{"compound": "methyl-functionalized amorphous SiO₂ (model of SiOCH) with 2.8 Si-CH₃/nm² and 1.4 OH/nm²", "system": "reaction O-H* + SiMe3Cl → O-SiMe3* + HCl (SiMe3Cl = chlorotrimethylsilane), 1.45 nm² supercell", "method": "HSE06-D3(BJ)//r2SCAN+rVV10", "remark": "r2SCAN+rVV10 missed its lab check on barriers; one patch of a glass that a learned potential made; the slab may have a lower form", "transition-state energy relative to the adsorbed state [eV]": 1.43, "ΔE‡ relative to the separated reactants [eV]": 0.70}
{"compound": "otherwise H-passivated Si(001)-2×1 surface", "system": "reaction SiH3* + H* → SiH2* + H2(g) (elimination from an adsorbed fragment; the group's H leaves with the other site's H, and its Si atom bonds to that site) at neighbouring atoms of two dimers in one row (Si-SiH3 and Si-H), 2.36 nm² surface cell", "method": "r2SCAN+rVV10", "remark": "not checked against measurements", "forward activation energy [eV]": 3.13, "activation energy of the reverse reaction starting from the adsorbed products [eV]": 1.92}
{"compound": "otherwise bare Si(001)-(2×1)", "system": "reaction Cl* + H* → HCl(g) (recombinative desorption) at facing atoms of two dimer rows (Ge-Cl and Ge-H), 2.36 nm² surface cell", "method": "RPBE//r2SCAN+rVV10", "remark": "r2SCAN+rVV10 missed its lab check on barriers; a state with two lone dangling bonds may have a lower, spin-polarized form", "forward activation energy [eV]": 1.12, "activation energy of the reverse reaction starting from the adsorbed products [eV]": 0.19, "maximum uphill energy along the full pathway through desorption, from any state to any later one [eV]": 1.12}